Simulation summary

Task: estimate the PBEsol result for CoSi in P63/mmc.
Answer: N(E) within ~0.2 eV of E<sub>F</sub> 0.490 states/eV per atom, average v<sub>F</sub> 5.412 10⁵ m/s, Hill-averaged shear modulus G<sub>H</sub> 46.88 GPa, Young's modulus (Voigt–Reuss–Hill average) 130.4 GPa, relative total energy (P213 phase taken as zero) 279.9 meV atom⁻¹ and VRH Poisson's ratio 0.391

Q: What does vdW-DF2 give for NiPd<sub>2</sub>Ta in No. 123 ((001)-plane biaxial strain: -2.4%)?
A: The N(E) within ~0.2 eV of E<sub>F</sub> is 1.827 states/eV per atom, the average v<sub>F</sub> is 1.515 10⁵ m/s, the spin polarization around the Fermi energy is 21.77 %, the largest atomic spin magnetic moment is 0.248 μ_B, the elastic strain energy is 13.85 meV atom⁻¹ and the direction-averaged in-plane stress σ<sub>ip</sub> (positive for tension) is -6.004 GPa.

Q: What does HSE12s give for SrHg2Mg2 in I4/mmm?
A: The N(E) within ~0.2 eV of E<sub>F</sub> is 0.497 states/eV per atom.

Task: estimate the BEEF-vdW result for Cu3Au-type Ir<sub>3</sub>V (at p = 9 GPa).
Answer: N(E) within ~0.2 eV of E<sub>F</sub> 0.558 states/eV per atom and average v<sub>F</sub> 4.708 10⁵ m/s

Q: What does vdW-DF-cx give for MgIr<sub>3</sub> in No. 65?
A: The N(E) within ~0.2 eV of E<sub>F</sub> is 0.780 states/eV per atom and the average v<sub>F</sub> is 4.995 10⁵ m/s.

Task: estimate the PBEsol result for MnTi<sub>4</sub>Hf in No. 12 (-3.6% biaxial strain in (001), no Poisson relaxation).
Answer: N(E) within ~0.2 eV of E<sub>F</sub> 0.845 states/eV per atom, elastic strain energy 45.36 meV atom⁻¹ and direction-averaged in-plane stress σ<sub>ip</sub> (positive for tension) -13.43 GPa

Task: estimate the HSE12s result for ZnZr<sub>4</sub>Sc in No. 65 (same cell size and shape as ScZr<sub>4</sub>Mg).
Answer: N(E) within ~0.2 eV of E<sub>F</sub> 0.705 states/eV per atom

Q: What does PBEsol give for SrRuRhSi2 in I-4m2?
A: The N(E) within ~0.2 eV of E<sub>F</sub> is 0.445 states/eV per atom, the Hill-averaged shear modulus G<sub>H</sub> is 73.47 GPa, the Young's modulus (Voigt–Reuss–Hill average) is 177.5 GPa, the second-order elastic constant C<sub>11</sub> is 228.2 GPa, the second-order elastic constant C<sub>12</sub> is 93.36 GPa and the second-order elastic constant C<sub>13</sub> is 54.97 GPa.